Task: estimate the r2SCAN+rVV10 result for a (301̄)-oriented surface of sodium thallium telluride NaTl₃Te₂ [No. 12].
Answer: surface energy σ 0.25 J m⁻²

Task: estimate the r2SCAN result for a (130)-oriented surface of intermetallic CaAuIn₂ [No. 63].
Answer: surface energy σ 0.77 J m⁻²

Task: estimate the r2SCAN result for the (11-21) surface of MgNb2N3 [P63/mcm].
Answer: surface energy σ 2.49 J m⁻²

Task: estimate the r2SCAN result for the (20-21) surface of MoRu7 [P-6m2].
Answer: surface energy σ 3.13 J m⁻²

Task: estimate the r2SCAN result for a (201)-oriented surface of intermetallic Ta₇W₅ [No. 65].
Answer: surface energy σ 2.96 J m⁻²

Task: estimate the r2SCAN+rVV10 result for a (010)-oriented surface of magnesium cadmium selenide MgCdSe₂ [No. 31].
Answer: surface energy σ 0.50 J m⁻²

Task: estimate the r2SCAN result for a (241̄)-oriented surface of fergusonite NdNbO₄.
Answer: surface energy σ 1.14 J m⁻²

Task: estimate the r2SCAN result for a (401̄)-oriented surface of Y₆C₂N [No. 12].
Answer: surface energy σ 1.04 J m⁻²